Calculated properties

Calculations on the nitrogen-on-oxygen substitutional defect in InGaZnO4 (amorphous) (O site with d(O–Zn) = 1.91 Å and d(O–In) = 2.09, 2.18, 2.27 Å in the defect-free cell) with DD-PBE0 (remark: a learned potential made the glass; not checked against measurements, and a related check on crystals missed; one site in one model) yield a transition level (+1/-1) below Ec of 1.91 eV and a transition level (+1/-1) above Ev of 1.69 eV. With B2GP-PLYP-D3(BJ)//ωB97X-D3(BJ), we obtain for the gas-phase dissociative electron attachment e⁻ + TiCl3(OH) → TiCl2(OH)⁻ + Cl (remark: not checked against measurements; a structure keeps a stray imaginary mode) a thermodynamic threshold (T = 0 K) of 2.70 eV. Calculations on the gas-phase dissociation AlMe2(SMe) → AlMe(SMe) + CH3 with PBE0-D3(BJ)//ωB97X-D3(BJ) (remark: not checked against measurements) yield a 0 K bond dissociation energy of 3.34 eV. With DFT-PBEsol, we obtain for the band of the antisymmetric N-H stretch of NH2 bonded to Si (4 modes per cell) at the reacting site before the step N-H* + MoO2Cl2 → N-MoO2Cl* + HCl on Si(100)-(2×1) with 0.5 ML NH2 and 0.5 ML H (one of each on every dimer, NH2 all on one side of the row) (1.2 nm² per periodic cell) (remark: not checked against measurements; rough, from few k-points) an integrated IR absorption intensity per cell, summed over both in-plane polarisations of 260 km/mol. With DFT (r2SCAN), we obtain for a Ga atom (bonded to 4 O; 3.80 Å from the defect) (the higher in coupling of 2 such) at an O vacancy holding one H (charge -1; as H on metal; the missing O was bonded to 4 Zn; nearest metals Zn at 1.6 Å, Zn at 1.8 Å, Zn at 1.9 Å, Zn at 2.1 Å and Zn at 2.9 Å) in Ga-Zn-O in the amorphous phase (Ga:Zn at. ratio 1:2) (remark: such values missed their lab check; a learned potential made the glass; it may ionize in a larger cell; metals trap two of the electrons, and in HSE06 such forms are almost never as stable as charge +1) a ⁷¹Ga QCC (C_Q) of 13.5 MHz and an asymmetry parameter η of the electric field gradient tensor of 0.23. Calculations on an extra Mg atom in hydrogenated amorphous silicon, with 10% H (charge +1, Fermi level at mid-gap, mean over cells' lowest sites) with DD-PBE0 on r2SCAN geometries (remark: not checked against measurements; a learned potential made the glass; charge or spin leaves the guest in some cells; the glass settled further in some cells) yield an E_sol (ref. free Mg atom) of -1.18 eV. With PBEsol on r2SCAN+rVV10 geometries, we obtain for Zr-for-Al substitution at the (10-10) 180° domain wall of wurtzite-structure AlN (inversion boundary IDB* with zigzag structure, defect with q = +1, periodic wall area 185 Å² per defect, wall moved without bending) (remark: not checked against measurements; uncorrected for its images' field, which can attract the wall) a migration barrier for the domain-wall step through the defect, easier direction of 5.071 eV, an energy barrier for the DW to step through the point defect, hard direction of motion of 5.094 eV, an overall energy barrier for the domain wall to pass the defect, easier direction of 5.644 eV and an overall migration barrier of the domain wall past the defect in the harder direction of 5.647 eV. With HSE06 on r2SCAN geometries, we obtain for an O atom (bonded to 2 In and 1 Ga at 1.84 to 2.16 Å) in amorphous In-Ga oxide (In:Ga = 1:1) (defect-free, quenched sample 1) (remark: such values missed their lab check; a learned potential made the glass) a ¹⁷O C_Q of 4.05 MHz. Calculations on the gas-phase dissociation MoCp2(OMe)2⁺ → MoCp2(OMe)⁺ + OCH3 with ωB97M-V//ωB97X-D3(BJ) (remark: not checked against measurements) yield a ΔE of dissociation at 0 K of 1.79 eV. With PBEsol on HSE06 geometries, we obtain for an Al vacancy defect in α-alumina (charge +1, spin 1, about C1 symmetry, nucleus: Al with 6 O at 1.84 to 2.01 Å, 1.87 Å from the atom with the most spin, mean of 2 alike) (remark: the state is in doubt) a ²⁷Al CQ of -1.88 MHz and a spin density integrated over the atom's Voronoi cell of -0.003 electrons. With r2SCAN with HSE06 band edges, we obtain for a substitutional Bi impurity at the As site in CuAu-ordered Ga0.5Al0.5As (chemically ordered alloy, elemental reservoirs (Δμi = 0 for all species)) (remark: not checked against measurements) an energy of defect formation with the Fermi level at the gap centre of 1.52 eV and a q minimizing the formation energy E_f(q) at EF = Eg/2 above the VBM of 0.00 e. Calculations on S at the Σ13 (431)[-111] STGB in fcc Cu (one impurity atom per 0.98 nm²) with DFT-PBEsol (remark: only its sign in r2SCAN was checked against measurements) yield an effect of solute on work of separation, per solute atom, Rice-Wang (positive = cohesion-enhancing, negative = embrittling), without solute rearrangement to other surface sites of -1.37 eV. Calculations on 1,3-dimethylimidazol-2-ylidene adsorbed on Mo(110), with half a layer of O in threefold hollows (2×1) (molecular adsorbate, areal density 0.89 nm⁻²) with rev-vdW-DF2 yield a shortest bond from adsorbate C to surface Mo of 2.29 angstrom. Calculations on an isolated pair of neutral F and Nb atoms (lowest electronic state found, relative to the separate atoms) with scalar-relativistic CCSD(T) (remark: not checked against measurements) yield a potential energy of interaction with the atoms 1.3 Å apart of 4.958 eV, a potential energy of interaction with the atoms 1.4 Å apart of -0.001 eV and a potential energy of interaction with the atoms 1.5 Å apart of -2.964 eV. Calculations on loss of iodine to the surface, cyclo[CH(SiI)CHCHCHCH]* → cyclo[CH(Si)CHCHCHCH]* + I*, on Ni-terminated δ-Ni2Si(100) (axes b < a < c) with optB88-vdW//rev-vdW-DF2 (remark: not checked against measurements) yield a surface reaction energy ΔE, each adsorbate in its own cell of -0.86 eV. Calculations on CH2N_ad → CH2_ad + N_ad on TaN(10-11) (ε phase, N termination) with harmonic transition-state theory on RPBE//rev-vdW-DF2 yield a decadic logarithm of the forward rate coefficient in s⁻¹ at 200 °C of -1.7, a decadic logarithm of the forward rate coefficient in s⁻¹ at 300 °C of 0.9, a decadic logarithm of the forward rate coefficient in s⁻¹ at 400 °C of 2.8 and a log10 kb (s⁻¹ per site, unit coverages) at 300 °C of -5.8. Calculations on the reaction MoCp2(NH)* → MoCp(NH)* + (Cp)* on Mo/N-terminated β-Mo2N(001) with r2SCAN+rVV10//rev-vdW-DF2 (remark: the same calculation in rev-vdW-DF2 missed its lab check; the program warned about an electronic state; the barrier may be far too high, as the path may not begin at the reactant's lowest pose) yield a forward activation barrier from the adsorbed reactant of 0.67 eV. With optB88-vdW//r2SCAN+rVV10, we obtain for tricarbonyl(1,3-cyclohexadiene)ruthenium adsorbed on a full inhibitor layer of (dimethylamino)trimethylsilane (bound by SiMe3(NMe2) → SiC5H14N* + ½ H2; 1.9 per nm²) on bare Ru(0001) (1.57 nm² cell) (remark: not checked against measurements; it binds more strongly between the inhibitors) a ΔE_ads for the molecularly adsorbed state (negative = stable) of -0.61 eV. With harmonic transition-state theory on r2SCAN+rVV10//rev-vdW-DF2, we obtain for CH3C(O)2CHC(CH3)O* dissociation into CH3C(CH)O* and CH3C(O)O* on Ir(211) (remark: the same calculation in rev-vdW-DF2 missed its lab check on barriers) a decadic logarithm of the forward rate coefficient in s⁻¹ at 200 °C of 10.4, a decadic logarithm of the forward rate coefficient in s⁻¹ at 300 °C of 11.0, a decadic logarithm of the forward rate coefficient in s⁻¹ at 400 °C of 11.3 and a log10 kb (s⁻¹ per site, unit coverages) at 300 °C of -7.2. With B2GP-PLYP-D3(BJ)//ωB97X-D3(BJ), we obtain for the gas-phase ion-pair formation e⁻ + TiEtCl2 → TiEtCl⁺ + Cl⁻ + e⁻ (remark: not checked against measurements) a thermodynamic threshold (T = 0 K) of 8.15 eV. With B3LYP-D4/C-PCM, we obtain for the intermediate in the aqueous cleavage of the Si-O bond of Si(OH)-O at a corner of the prism Si6O9, on the edge between its two triangles, whose other corners bear H (a cluster model of SiO2) by OH⁻ (3 further explicit waters, etchant at 1 mol/L, associative path; at this point: adduct) a length of the Si–O bond to the leaving group of 1.690 angstrom. With r2SCAN+rVV10, we obtain for the etch step (*NH)(*O)SiF2 + H2O(g) → (*NH)SiF2(OH) + *OH (H2O breaking the Si-O back bond; once the site has reacted with 1 HF) on amorphous Si2N2O terminated with 1.7 NH2, 3.4 OH and 3.4 NH groups per nm² (at the Si that starts bonded to F at 1.58, F at 1.60, O at 1.62 and N at 1.68 Å, whose 1.62 Å bond breaks, 1.18 nm² cell) (remark: not checked against measurements; one patch of a glass that a learned potential made; one site of one small amorphous model; the surface is metastable, as it has a lower form) a pre-reaction adsorption energy (negative = favorable) of -0.52 eV and a product energy relative to the separated reactants at the best site found of -0.45 eV. With optB88-vdW//rev-vdW-DF2, we obtain for splitting of adsorbed CH into adsorbed carbon and adsorbed H on Al-terminated Al3Ti(110) (remark: not checked against measurements) a surface reaction energy ΔE, each adsorbate in its own cell of 0.74 eV. With r2SCAN+rVV10, we obtain for a surface Si atom (bonded to H and Si, and to 2 O of the adsorbate; 0.4 Å above the adsorbate-free surface's top heavy atom) beside reacted O3 (split into O (on Si) and O2 (on Ge and Si)) on Si0.5Ge0.5(100)-(2×1), with one H on each dimer atom (coverage 0.82 per nm²) (remark: one random arrangement of the alloy; other products may be lower) an interatomic distance between bonded Si and H atoms of 1.48 angstrom, a Si-Si bond distance of 2.36 angstrom, a min. Si-O bond length (O in adsorbate) of 1.63 angstrom and a longest surface–adsorbate Si–O bond of 1.67 angstrom. Calculations on gaseous 2-C5F8 (name: octafluoro-2-pentyne) with ωB97M-V//ωB97X-D3(BJ) yield a ΔE_relax (cation, neutral geometry → cation geometry) of -0.62 eV. With scalar-relativistic r2SCAN, we obtain for an isolated neutral Tc–Cs atom pair (lowest electronic state found, positive when Cs carries the partial positive charge) a dipole moment function μ(R) at R = 2.4 Å of 5.60 D and a dipole moment function μ(R) at R = 2.6 Å of 5.99 D. Calculations on the asymmetric 52.2° grain boundary (3 -4 0)/(2 -11 10) (Σ75) in fcc Ag with DFT (r2SCAN) (remark: not checked against measurements; a lower structure may exist; sensitive to the k-points; may depend on the cell's size) yield a grain boundary energy of 0.54 J/m². Calculations on the gas-phase reaction SiH3Br → SiH2 + HBr with ωB97M-V (remark: this method missed its lab check on main-group barriers; the saddle lies below the separated products) yield a single-step activation enthalpy at 298 K of 288.3 kJ mol⁻¹ and an entropy of activation at 298 K and 1 bar for a single step of 21 J/(mol K). Calculations on Pb-doped SiGe (F-43m, 6.25% of Ge sites substituted, 1.5×10²¹ cm⁻³) (ordered alloy, periodic array of neutral dopants, at the undoped r2SCAN lattice, no spin-orbit coupling) with TASK on r2SCAN geometries (remark: the same calculation in HSE06 missed its lab check; other states lie between the host-like edges) yield a calculated Eg(doped) − Eg(undoped), taken between host-like band edges of -0.109 eV. Calculations on the reaction [C5H7O2]* + HfCl4 → Cl* + [C5H7O2]HfCl3* at a full inhibitor layer of acetylacetone (enol) (bound by Hacac → C5H7O2* + ½ H2; 3.4 per nm²), less one molecule per cell, on bare (100) face of TiN (in-plane cell area 1.78 nm²) with optB88-vdW//r2SCAN+rVV10 (remark: not checked against measurements; in the adsorbed product the ligand only bridges to the surface) yield a reaction energy before product desorption, relative to the separated reactants of -1.38 eV. With rev-vdW-DF2//r2SCAN+rVV10, we obtain for (tert-butyl)(dimethylamino)dimethylsilane adsorbed on methyl-functionalized amorphous SiO2 (model of SiOCH) with 2.8 Si-CH3/nm² and 1.4 OH/nm² (in-plane cell area 1.45 nm²) (remark: not checked against measurements; one patch of a glass that a learned potential made; the slab may have a lower form) a ΔE_ads for the molecularly adsorbed state (negative = stable) of -0.81 eV. Calculations on single Al adatom on a free-standing pristine 1H-WS2 monolayer (at the saddle point for penetration through the sheet) with r2SCAN+rVV10 yield a deformation energy of the sheet of 5.10 eV.